Calculated properties

At the r2SCAN level, HfNi3Au2 [Cmc21] shows a total magnetic moment per atom of 0.00 μB per atom.

At the r2SCAN level, Ti3CuP2 [Pmc2_1] (remark: the magnetic order is undecided) shows a total magnetic moment per atom of 0.00 μB per atom.

At the HSE06 level, α-PbO2-type GeO2 [Pbcn] shows a total magnetic moment per atom of 0.00 μB per atom.

At the r2SCAN+U level, FeRe2O8 [P-1] (remark: the magnetic order is undecided) shows a total magnetic moment per atom of 0.05 μB per atom.

At the PBE level, SnSiO4 [I41/amd] shows a total magnetic moment per atom of 0.00 μB per atom.

According to r2SCAN+rVV10, LiMg2InS4 [Pmn2_1] has a total magnetic moment per atom of 0.00 μB per atom.

At the PBE level, nickel chloride (NiCl2) [Fd-3m] shows a total magnetic moment per atom of 0.67 μB per atom.

According to r2SCAN+U, praseodymium cobaltite (PrCoO3) [R-3c] (remark: 4f moments left out) has a total magnetic moment per atom of 0.00 μB per atom.

At the HSE06 level, K3Cu3As2 [R-3m] shows a total magnetic moment per atom of 0.00 μB per atom.

At the r2SCAN level, CuMnF6 [P-1] shows a total magnetic moment per atom of 0.25 μB per atom.

At the r2SCAN level, CaB2C6 [F222] shows a total magnetic moment per atom of 0.00 μB per atom.

According to r2SCAN+U, Ba2CoFeO6 [R-3m] has a total magnetic moment per atom of 0.50 μB per atom.

According to r2SCAN, Sc2MgGe2 [P4/mbm] has a total magnetic moment per atom of 0.00 μB per atom.

According to PBE, LiTi2S4 [Fd-3m] has a total magnetic moment per atom of 0.09 μB per atom.

At the r2SCAN level, ordered Ba0.5Ca0.5F2 [Pnma] shows a total magnetic moment per atom of 0.00 μB per atom.

At the r2SCAN level, CaNiGe [Pnma] shows a total magnetic moment per atom of 0.00 μB per atom.